| crystal | method | remark | result |
|---|---|---|---|
| Pb single atom + V_S(top) + V_S(bottom), nearest pair, in free-standing 1T-PtS2 monolayer | HSE06+rVV10 on r2SCAN+rVV10 geometries | the same calculation in r2SCAN+rVV10 missed its lab check; the empty opening is metastable | energy change from an adatom on the pristine sheet to the most stable site -2.65 eV; energy at the through-sheet saddle point with respect to an adatom on the defect-free sheet -0.83 eV |
| single Ru atom on unsupported 1H-phase MoTe2 monolayer with one substitutional O at an upper-face Te site | RPBE on r2SCAN+rVV10 geometries | the same calculation in r2SCAN+rVV10 missed its lab check | energy change from an adatom on the pristine sheet to the most stable site -1.34 eV |